{"compound": "SmAuBi2", "space_group": "P4/nmm", "method": "r2SCAN+rVV10", "electric field gradient Vzz at Au [×10²¹ V/m²]": -3.59, "EFG asymmetry (Au)": 0.00, "modulus of the gold nuclear quadrupole coupling e²Qq/h [MHz]": 47.5, "highest pure quadrupole resonance frequency of gold [MHz]": 23.8}
{"compound": "La6OsCl11", "space_group": "C2/m", "method": "r2SCAN+rVV10", "energy above hull (E_hull) [meV per atom]": 0.0, "atomization energy per atom [eV per atom]": 5.12, "ρ [g/cm3]": 4.70, "DFT+SOC formation energy [eV per atom]": -2.425}